{"formula": "vlodavetsite (Ca2Al(SO4)2ClF2·4H2O)", "case": "electrons as charge carriers", "xc": "HSE06+SOC", "S (900 K, doping 1e+18 cm⁻³) [μV/K]": -549, "S (900 K, doping 1e+19 cm⁻³) [μV/K]": -352, "S (900 K, doping 1e+20 cm⁻³) [μV/K]": -168}
{"formula": "scandium indium oxide Sc4In2O9", "sg": "P-3c1", "case": "electrons as charge carriers", "xc": "HSE06+SOC", "S (900 K, doping 1e+18 cm⁻³) [μV/K]": -552, "S (900 K, doping 1e+19 cm⁻³) [μV/K]": -355, "S (900 K, doping 1e+20 cm⁻³) [μV/K]": -173, "S (900 K, doping 1e+21 cm⁻³) [μV/K]": -68}